Computed values

ordered Cd0.75Hg0.25Te [No. 156], under biaxial strain of -0.5% in the (0001) plane by GGA-PBEsol -> energy relative to the unstrained cell 0.503 meV/atom, mean in-plane stress, positive in tension -0.376 GPa
KCaCO3F [P-6m2], -3.6% biaxial strain in the (0001) plane, other dimensions held by GGA-PBEsol -> energy relative to the unstrained cell 20.12 meV/atom, mean in-plane stress, positive in tension -6.501 GPa
alpha-silicon nitride [No. 159], [0001] axis strained uniaxially by +2.4% by PET-OMat-S+D3(BJ) (machine-learned potential) -> energy relative to the unstrained cell 7.080 meV/atom, uniaxial stress, positive in tension 9.050 GPa
Fe3Co8Pd [No. 10], under biaxial strain of +1% in the (010) plane by PET-OMat-S (machine-learned potential) -> energy relative to the unstrained cell 1.080 meV/atom, mean in-plane stress, positive in tension 1.396 GPa
C15 ScIr2 [No. 227], under biaxial strain of +0.8% in the (110) plane by MACE-MPA-0 (machine-learned potential) -> energy relative to the unstrained cell 2.162 meV/atom, mean in-plane stress, positive in tension 2.540 GPa
MoWTe4, sheet, +0.75% biaxial strain in its plane by PET-MAD-S 1.6 (machine-learned potential) -> energy relative to the unstrained cell 1.275 meV/atom, mean in-plane stress, positive in tension 0.734 N/m
ordered Ga0.5Al1.5O3 [No. 8], +1.6% strain along [001], no Poisson relaxation by SevenNet-l3i5 (machine-learned potential) -> energy relative to the unstrained cell 2.805 meV/atom, uniaxial stress, positive in tension 5.563 GPa
Cu2InAlO4 [P-3m1], +2% biaxial strain in the (10-10) plane by PET-OMAD-S+D3(BJ) (machine-learned potential) -> energy relative to the unstrained cell 9.467 meV/atom, mean in-plane stress, positive in tension 6.468 GPa
spinel magnesium scandium sulfide, under biaxial strain of +3% in the (001) plane by GGA-PBEsol -> energy relative to the unstrained cell 7.448 meV/atom, mean in-plane stress, positive in tension 1.849 GPa
ordered Cd0.5Zn0.5O [No. 160], under biaxial strain of +3% in the (10-10) plane by PET-MAD-S 1.6 (machine-learned potential) -> energy relative to the unstrained cell 10.78 meV/atom, mean in-plane stress, positive in tension 4.234 GPa
rutile germanium oxide, [100], [001] shear strain component = +6.75% by PET-MAD-S 1.6 (machine-learned potential) -> energy relative to the unstrained cell 20.48 meV/atom, shear stress 10.36 GPa
silicon dioxide [No. 139], under biaxial strain of +1% in the (001) plane by non-SCC DFTB (tight binding) -> energy relative to the unstrained cell 1.862 meV/atom, mean in-plane stress, positive in tension 1.796 GPa
LaYSc2O6 [Cm], +1% biaxial strain in the (001) plane by DFT-LDA -> energy relative to the unstrained cell 0.743 meV/atom, mean in-plane stress, positive in tension 1.034 GPa
Ge3Br2I4 [No. 164], under biaxial strain of +1% in the (0001) plane by rev-vdW-DF2 -> energy relative to the unstrained cell 0.911 meV/atom, mean in-plane stress, positive in tension 0.451 GPa
ordered KCl0.5Br0.5 [No. 166], (0001) biaxial strain, ε_∥ = +2.25%, ε_⊥ = 0 by PET-OMat-S (machine-learned potential) -> energy relative to the unstrained cell 3.543 meV/atom, mean in-plane stress, positive in tension 0.674 GPa
CoNiSi4 [No. 166], under biaxial strain of -1% in the (10-10) plane by GFN1-xTB (tight binding) -> energy relative to the unstrained cell 1.355 meV/atom, mean in-plane stress, positive in tension -1.555 GPa